Compound, System, Theory, Remark, "Lower estimate of log10 of the relative uptake rate, W(110) vs. Si3N4, at T = 150 °C", "Lower estimate of log10 of the relative uptake rate, W(110) vs. Si3N4, at T = 250 °C", "Lower estimate of log10 of the relative uptake rate, W(110) vs. Si3N4, at T = 350 °C", Upper limit of log10 of the uptake rate on W(110) over that on Si3N4 at 150 °C, Upper limit of log10 of the uptake rate on W(110) over that on Si3N4 at 250 °C, Upper limit of log10 of the uptake rate on W(110) over that on Si3N4 at 350 °C
"bare W(110) vs. amorphous Si3N4 (4.3 nm⁻² NH2, 4.3 nm⁻² NH)", "initial uptake of HfCl4 after the inhibitor benzenethiol (100 Pa; a full layer wherever it stays), at 10 Pa precursor", transition-state theory on rev-vdW-DF2//r2SCAN+rVV10 (no better than guessing on published processes), "this method missed its lab check on sticking probabilities; first steps on ideal surfaces, not a film's selectivity; one patch of a glass that a learned potential made; the limits are for a further step that takes 1 s or no time; the slab has a lower form; this approach missed its lab check on selectivity; uptake on Si3N4 may be too high; uptake on W(110) may be too high", -6.9, -9.0, -10.4, 0.0, 0.0, 0.0